Calculations on an Al atom (bonded to 5 O at 1.79 to 1.99 Å; 3.9 Å into the amorphous Al2O3 from the electrode's outer plane) in a stack of W(110)/a-Al2O3/W(110) with r2SCAN ΔSCF (remark: atoms' shifts narrowly missed their lab check; one small model of the interface; the stack has a lower, rebuilt form; the shift's zero is unsure by a few tenths of an eV; the frozen core made Al's shifts 12% off in test molecules) yield an Al 2p core-level shift with respect to the mean binding energy in a-Al2O3 3–5.5 Å from the metal of -0.31 eV.
Calculations on an Al atom (bonded to 7 Ti at 2.68 to 2.92 Å and 1 Hf at 2.75 Å; 3.8 Å from the defect's centre; 0.3 Å into the electrode from the electrode's outer plane) at Si on Hf's site (3.2 Å into the amorphous HfO2 from the electrode's outer plane) in a stack of Ti3AlC(001)/a-HfO2/Ti3AlC(001) stack with r2SCAN ΔSCF (remark: atoms' shifts narrowly missed their lab check; one small model of the interface; the stack's own moments are left out; the frozen core made Al's shifts 12% off in test molecules) yield an Al 2p XPS chemical shift from the mean line of the electrode interior in the defect-free stack of -0.64 eV.
With PBEsol ΔSCF on HSE06 geometries, we obtain for an Al atom (bonded to 5 O at 1.81 to 1.91 Å; 2.1 Å from the defect's centre; 1.8 Å into the amorphous Al2O3 from the interface at the Ga face (0001) of GaN) at an O vacancy (charge 0; 0.8 Å into the amorphous Al2O3 from the interface at the Ga face (0001) of GaN) in a stack of Al2O3 layer on the (0001) surface of GaN (remark: atoms' shifts narrowly missed their lab check; one small model of the interface; the glass has partly ordered; the frozen core made Al's shifts 12% off in test molecules) a defect-induced shift in the Al 2p binding energy of the same atom of 0.09 eV, an Al 2p chemical shift due to initial-state effects, relative to the same atom in the defect-free system of 0.25 eV and a final-state component of the Al 2p CLS vs. the same atom in the defect-free cell of -0.16 eV.
With r2SCAN ΔSCF on HSE06 geometries, we obtain for an Al atom (bonded to 1 F at 1.73 Å and 3 O at 1.74 to 1.75 Å; bonded to the added F; 3.7 Å into the amorphous Al2O3 from the interface) at an O vacancy with added F (charge +1; 2.3 Å into the amorphous Al2O3 from the interface) in a stack of all-amorphous Al2O3-on-InGaZnO4 stack (remark: atoms' shifts narrowly missed their lab check; one small model of the interface; the frozen core made Al's shifts 12% off in test molecules) a ΔBE(Al 2p) vs. the interior mean of defect-free amorphous Al2O3 of 0.24 eV.